With HSE06 on r2SCAN geometries, we obtain for a Ga atom (with a share of the trapped electrons; neighbours O at 1.86, 1.90 and 1.94 Å; nearest metal Ga at 2.46 Å; 5.19 Å from the defect) at an O vacancy holding one H (charge -1; as H on metal; the missing O was bonded to 2 In and 2 Zn; nearest metals In at 2.0 Å, Zn at 2.0 Å, In at 2.5 Å, Zn at 2.8 Å and Ga at 3.6 Å) in InGaZnO4 (amorphous) (remark: such values missed their lab check; a learned potential made the glass; it may ionize in a larger cell; metals trap two of the electrons, and in HSE06 such forms are almost never as stable as charge +1) a gallium-71 quadrupolar coupling C_Q of -19.4 MHz and an electric field gradient asymmetry parameter of 0.60.